formula & method & zero-point vibrational energy (ZPVE) correction at the penetration transition state, referenced to the free gas [eV] \\
\hline
one N2 molecule on free-standing monolayer h-BN with a four-atom hole (one N and its three neighbours) whose 6 rim atoms are replaced by O & r2SCAN+rVV10 & 0.063 \\